The reaction BuCCH → C6H9* + H* (by C-H scission, with the H going to the surface's N; BuCCH = 1-hexyne) on bare TiN(100) (1.16 nm² cell) was studied in r²SCAN+rVV10, where its H-N distance at the transition state (a bond that the reaction forms) equals 1.29 Å, its C-H distance at the transition state (a bond that the reaction breaks) equals 1.42 Å and its lower bound on the transition state's imaginary frequency equals 1236 cm-1.
The reaction N-H* + Hf(NEt2)4 → N-Hf(NEt2)3* + HNEt2 (first ligand exchange) on β-Si3N4(0001) with 6.0 NH2 and 6.0 NH per nm² (1.50 nm² cell) was studied in r²SCAN+rVV10, where its H-N distance at the transition state (a bond that the reaction forms) equals 1.26 Å, its Hf-N distance at the transition state (a bond that the reaction forms) equals 2.47 Å, its N-H distance at the transition state (a bond that the reaction breaks) equals 1.35 Å, its Hf-N distance at the transition state (a bond that the reaction breaks) equals 2.28 Å and its lower bound on the transition state's imaginary frequency equals 1049 cm-1.
Within r²SCAN+rVV10, the reaction C2H2N3* + H2 → triazole + H* at a full inhibitor layer of 1,2,4-triazole (bound by triazole + OH* → C2H2N3* + H2O; 3.4 per nm²) on OH-terminated amorphous SiO₂ (4.1 OH nm⁻²) (1.45 nm² cell) (remark: one patch of a glass that a learned potential made; the slab has a lower form) is found to have a H-N distance at the transition state (a bond that the reaction forms) of 1.24 Å, a H-Si distance at the transition state (a bond that the reaction forms) of 1.71 Å, a H-H distance at the transition state (a bond that the reaction breaks) of 1.04 Å, a N-Si distance at the transition state (a bond that the reaction breaks) of 1.86 Å, a lower bound on the transition state's imaginary frequency of 927 cm-1 and a zero-point correction to the transition-state energy (relative to the separated reactants) of 0.15 eV.
The reaction O-H* + SiMe3(NMe2) → O-SiMe3* + HNMe2 (SiMe3(NMe2) = (dimethylamino)trimethylsilane) on amorphous Al2O3 with 7.2 OH per nm² (1.11 nm² cell) was studied in r²SCAN+rVV10 (remark: one patch of a glass that a learned potential made; the saddle may be that of another motion; the slab has a lower form), where its H-N distance at the transition state (a bond that the reaction forms) equals 1.04 Å, its Si-O distance at the transition state (a bond that the reaction forms) equals 2.71 Å, its O-H distance at the transition state (a bond that the reaction breaks) equals 1.99 Å, its Si-N distance at the transition state (a bond that the reaction breaks) equals 1.88 Å, its lower bound on the transition state's imaginary frequency equals 66 cm-1 and its zero-point correction to the transition-state energy (relative to the separated reactants) equals 0.15 eV.